Task: estimate the mBEEF result for delta′-niobium nitride (at 5 GPa).
Answer: density of states within about 0.2 eV of the Fermi level 0.183 states/eV per atom and mean Fermi velocity 4.768 10⁵ m/s

Q: What does PBEsol give for hcp gold (+0.5% uniaxial strain parallel to [11$\bar{2}$0])?
A: The density of states within about 0.2 eV of the Fermi level is 0.298 states/eV per atom and the mean Fermi velocity is 12.87 10⁵ m/s.

Q: What does rMS-RPBEl give for TaAlW2 (Fm-3m)?
A: The density of states within about 0.2 eV of the Fermi level is 0.933 states/eV per atom and the mean Fermi velocity is 4.320 10⁵ m/s.

Q: What does HISS give for ordered YScSe$_{1.5}$S$_{0.5}$ (Pm) (under biaxial strain of -1% in the (001) plane)?
A: The density of states within about 0.2 eV of the Fermi level is 0.117 states/eV per atom, the energy relative to the unstrained cell is 2.113 meV/atom and the mean in-plane stress, positive in tension is -1.572 GPa.

Q: What does HSE06 give for ScPdAuSn (F-43m)?
A: The density of states within about 0.2 eV of the Fermi level is 0.285 states/eV per atom, the mean Fermi velocity is 7.925 10⁵ m/s, the shear modulus (Hill average) is 21.28 GPa, the Young's modulus (Hill average) is 60.37 GPa, the elastic constant C11 is 126.8 GPa and the elastic constant C12 is 121.3 GPa.

Task: estimate the r2SCAN result for SrLaAg2P2 (P-3m1).
Answer: density of states within about 0.2 eV of the Fermi level 0.341 states/eV per atom, Drude plasma energy (mean over directions) 2.497 eV, Drude plasma energy (in the basal plane) 2.903 eV, Drude plasma energy (along c) 1.362 eV, resistivity times mean free path, ρλ (mean over directions) 31.48 10⁻¹⁶ Ω m² and resistivity times mean free path, ρλ (in the basal plane) 23.91 10⁻¹⁶ Ω m²

Q: What does LDA give for the cobalt palladium silicide CoPdSi$_4$ (R$\bar{3}$m)?
A: The density of states within about 0.2 eV of the Fermi level is 0.174 states/eV per atom.

Task: estimate the r2SCAN+SOC result for CsCdBi (P4/nmm) (+1.8% shear strain between [100] and [001]).
Answer: density of states within about 0.2 eV of the Fermi level 0.121 states/eV per atom

Q: What does SOGGA give for the Cd-Li compound Cd$_9$Li (P4/mmm)?
A: The density of states within about 0.2 eV of the Fermi level is 0.322 states/eV per atom.

Q: What does HSE06 give for YHfZr2 (Cmmm)?
A: The density of states within about 0.2 eV of the Fermi level is 1.195 states/eV per atom and the mean Fermi velocity is 4.108 10⁵ m/s.

Task: estimate the MVS result for Pt6InAl (P4/mmm).
Answer: density of states within about 0.2 eV of the Fermi level 0.685 states/eV per atom

In the lab, unstrained Ag (Fm-3m) shows a plasma energy of 9.1 eV (Drude, interband term separate), a plasma energy of 9.2 eV (Drude plasma energy) and a plasma energy of 8.88 eV (Drude fit to reflectance).
Task: estimate the optB88-vdW result for Ag (Fm-3m) (+3% biaxial strain in the (111) plane).
Answer: density of states within about 0.2 eV of the Fermi level 0.270 states/eV per atom, mean Fermi velocity 14.34 10⁵ m/s, Drude plasma energy (mean over directions) 9.012 eV, Drude plasma energy (in the basal plane) 8.954 eV, Drude plasma energy (along c) 9.127 eV and resistivity times mean free path, ρλ (mean over directions) 8.878 10⁻¹⁶ Ω m²

Q: What does rSCAN give for BaPt3Ag2 (P6/mmm) (on the lattice of BaPt3Cu2)?
A: The density of states within about 0.2 eV of the Fermi level is 0.444 states/eV per atom.

Task: estimate the HSE06 result for the Mo-Al compound Mo$_2$Al (Fmmm).
Answer: density of states within about 0.2 eV of the Fermi level 0.465 states/eV per atom and mean Fermi velocity 6.606 10⁵ m/s

Task: estimate the PBEsol result for the Sc-In-Al compound ScIn$_2$Al (P4/mmm) (fixed YIn$_2$Al cell).
Answer: density of states within about 0.2 eV of the Fermi level 0.506 states/eV per atom, Drude plasma energy (mean over directions) 5.925 eV, Drude plasma energy (in the basal plane) 6.083 eV, Drude plasma energy (along c) 5.594 eV, resistivity times mean free path, ρλ (mean over directions) 11.04 10⁻¹⁶ Ω m² and resistivity times mean free path, ρλ (in the basal plane) 10.37 10⁻¹⁶ Ω m²

Q: What does r2SCAN give for ordered Ge$_{0.4}$Si$_{0.6}$ (P6$_3$/mmc)?
A: The density of states within about 0.2 eV of the Fermi level is 0.333 states/eV per atom.

Q: What does HSEsol give for the nickel sulfide Ni$_2$S (Cmcm) (fixed Ni$_2$Se cell)?
A: The density of states within about 0.2 eV of the Fermi level is 0.497 states/eV per atom.

Q: What does r2SCAN+SOC give for the titanium iron hydride Ti$_2$FeH$_2$ (I4/mmm)?
A: The density of states within about 0.2 eV of the Fermi level is 0.238 states/eV per atom.

Q: What does r2SCAN give for Ti2NbMoSi4 (Pmm2)?
A: The density of states within about 0.2 eV of the Fermi level is 0.507 states/eV per atom.

Q: What does r2SCAN give for the zinc platinum antimonide ZnPtSb (F$\bar{4}$3m)?
A: The density of states within about 0.2 eV of the Fermi level is 0.329 states/eV per atom, the mean Fermi velocity is 9.711 10⁵ m/s, the Drude plasma energy (mean over directions) is 6.672 eV and the resistivity times mean free path, ρλ (mean over directions) is 11.67 10⁻¹⁶ Ω m².

Q: What does PBEsol give for rhodium (Rh) (I4/mmm)?
A: The density of states within about 0.2 eV of the Fermi level is 1.476 states/eV per atom and the mean Fermi velocity is 5.287 10⁵ m/s.

Q: What does HSE06 give for B$_4$AlPSb$_4$ (R3m)?
A: The density of states within about 0.2 eV of the Fermi level is 0.118 states/eV per atom.

Task: estimate the LDA+SOC result for CuAl7 (P4/mmm) (remark: doubtful).
Answer: density of states within about 0.2 eV of the Fermi level 0.361 states/eV per atom

Q: What does optB88-vdW give for Ni2PtMn (P4/mmm) (on the lattice of Ni2PtPd)?
A: The density of states within about 0.2 eV of the Fermi level is 1.061 states/eV per atom, the mean Fermi velocity is 2.702 10⁵ m/s, the spin polarisation near the Fermi level is -1.67 % and the largest spin moment on one atom is 3.532 μB.